Computed values

The (100) facet of copper tantalum oxide CuTa2O6 [P-1] (film thickness 10.9 Å) was studied in DFT (r2SCAN) (remark: not the ground state), where its magnetization M equals 0.1 Bohr magnetons per atom.

Within DFT (PBEsol), chlorine at the oxygen position in K3MoO3F3 [R3] (1 in every 12 substituted) is found to have a calculated largest energy gap near the Fermi level of 3.147 eV and a calculated ε(lowest unoccupied) − ε(highest occupied) of 0.735 eV.